Calculated properties

Within ωB97X-D3(BJ), gaseous CuCl(NMe3)⁻ (doublet, in loosely held pieces, anion of: chloro(trimethylamine)copper) (remark: the ion is at best metastable) is found to have an E_ZPE of 3.329 eV. Within ωB97X-D3(BJ), gaseous SeCl(OtBu)⁺ (doublet, cation of: (tert-butoxo)chloroselenium) (remark: the ion is at best metastable) is found to have an E_ZPE of 3.472 eV. Within ωB97X-D3(BJ), gaseous Zr(NMe2)3(O2CH)⁻ (doublet, anion of: tris(dimethylamido)(formato)zirconium) (remark: the ion is at best metastable) is found to have an E_ZPE of 7.217 eV. gaseous Ni(OH)(dmamp)⁻ (doublet, anion of: (1-dimethylamino-2-methyl-2-propoxo)(hydroxo)nickel) was studied in ωB97X-D3(BJ), where its E_ZPE equals 5.751 eV.